DFT results

Compound, Space group, Case, Theory, Remark, Result
alpha-quartz SiO₂, "P3₂21, #154", "substitutional Ag on the Si site, most stable geometry for each charge state", HSE06 hybrid DFT, the supercell may bias an open shell's anisotropy; a doubtful electronic state; not checked against measurements, "formation energy change ΔE_form of the defect in charge state 0 for a -1.5% hydrostatic change in cell volume 42 meV; formation energy change ΔE_form of the defect in charge state 0 for a +1.5% hydrostatic change in cell volume -41 meV; change in defect formation energy at +2% biaxial strain in the (001) plane for charge state 0 -179 meV; formation energy at -1% strain under [100] uniaxial stress relative to the unstrained crystal, charge state 0, energetically most favourable orientation 10 meV; formation energy at +1% strain under [100] uniaxial stress relative to the unstrained crystal, charge state 0, energetically most favourable orientation -79 meV"
a-In-Ga-O (cation ratio In:Ga = 1:2), -, "Ga atom (bonded to 4 O; 3.15 Å from the defect) at an O vacancy (charge 0; the missing O was bonded to 1 In and 3 Ga; nearest metals In at 1.8 Å, Ga at 1.9 Å, Ga at 2.3 Å, Ga at 2.3 Å and Ga at 3.2 Å)", LAK on r²SCAN geometries, such values missed their lab check; a learned potential made the glass, ⁷¹Ga QCC (C_Q) 13.0 MHz
free-standing (111) slab of monoclinic (P21/c) Hf₀.₅Zr₀.₅O₂ with 5 cation layers, -, "alternating Hf and Zr planes, 3 H₂O adsorbed per 49 Å² cell on each surface", one-shot HSE06 on r²SCAN+rVV10 orbitals and geometries, not checked against measurements; sensitive to the arrangement of H, "change in ionization potential relative to the bare film (from the bulk VBM, averaged over both surfaces) -0.57 eV"
pair of neutral Ne and Tc atoms in vacuum, -, "lowest electronic state found, relative to the separated-atom limit", scalar-relativistic r²SCAN, not checked against measurements, interaction energy ΔE_int at 0.5 Å 867.0 eV; interaction energy ΔE_int at 0.6 Å 473.3 eV; interaction energy ΔE_int at 0.7 Å 269.1 eV
gaseous GaC9H19N2 in the saturated vapor over solid Ga2(C7H13N2)2(Me)4 (C7H13N2 has SMILES CC(C)[N-]C1=NCCC1), -, "molecular crystal, P21/c symmetry, primitive-cell Z = 2, hypothetical structure with the Al analogue as template", r²SCAN+rVV10//rev-vdW-DF2, the same calculation in rev-vdW-DF2 missed its lab check on differences between like compounds; melting and decomposition are ignored, mole fraction in the saturated vapor at a total pressure of 1 Torr 1
"atomic Cl adsorbed on GaAs(100)-(2×2), ending in As-S pairs", -, coverage 0.78 per nm², r²SCAN+rVV10, -, "shortest interfacial Cl-As bond, adsorbate Cl to substrate As 2.25 angstrom"
Ga-doped zinc-blende AlN (50% of cations replaced), -, "cell and ions relaxed to zero stress, single Al₂₄Ga₂₄N₄₈ SQS cell", r²SCAN+rVV10, -, CN_eff(Al) 4.0; mean interatomic distance from Al to its bonded neighbors 1.890 angstrom; CN_eff(Ga) 4.0; mean interatomic distance from Ga to its bonded neighbors 1.944 angstrom; CN_eff(N) 4.0; mean interatomic distance from N to its bonded neighbors 1.915 angstrom
4-layer stack of InSe in AbbA BccB CbbC AccA stacking, -, "stacking sequence read from the bottom up, capital letters denote anions", HSE06 on r²SCAN+rVV10 geometries, not checked against measurements, "⟨φ⟩_2 − ⟨φ⟩_1 (layer averages of the electrostatic potential at the atoms, numbered from the lowest layer) 12.7 mV; ⟨φ⟩_3 − ⟨φ⟩_2 (layer averages of the electrostatic potential at the atoms, numbered from the lowest layer) 0.0 mV; ⟨φ⟩_4 − ⟨φ⟩_3 (layer averages of the electrostatic potential at the atoms, numbered from the lowest layer) -12.7 mV"
monoclinic ZrO₂, "P2₁/c, #14", "complex formed by a missing Zr atom and H in an interstitial position, charge -3, C1 symmetry, atom: the defect's H, with 1 O as neighbours", r2SCAN meta-GGA, the structure may be metastable in r2SCAN, Einstein wavenumber ν̃_E in the stiffest direction with the remaining atoms held fixed 3251 1/cm; second-highest vibrational wavenumber from the single-atom partial Hessian (all other atoms frozen) 936 1/cm; lowest vibrational wavenumber from the single-atom partial Hessian (all other atoms frozen) 672 1/cm
the gas-phase reaction MoF4 → MoF3 + F, -, -, PBE0-D3(BJ), -, "bond dissociation energy at 298 K (as an enthalpy) 430.4 kJ mol⁻¹; ΔrS(298 K, 1 bar) 128 J/(mol K)"
gaseous Ta(NEtMe)2, -, name: bis(ethylmethylamido)tantalum, B2GP-PLYP-D3(BJ)//ωB97X-D3(BJ), -, electronic energy difference E(quartet) − E(doublet) 0.36 eV
RhAl, "Pm-3m, #221", chlorine trapped by the rhodium vacancy, r2SCAN meta-GGA, "not checked against measurements; the small cell strains the interstitial, raising its energy", common logarithm of the vacancy content per matrix atom that puts half of the Cl in Cl–vacancy complexes at 100 °C -59.9; common logarithm of the vacancy content per matrix atom that puts half of the Cl in Cl–vacancy complexes at 400 °C -33.7; common logarithm of the vacancy content per matrix atom that puts half of the Cl in Cl–vacancy complexes at 800 °C -21.5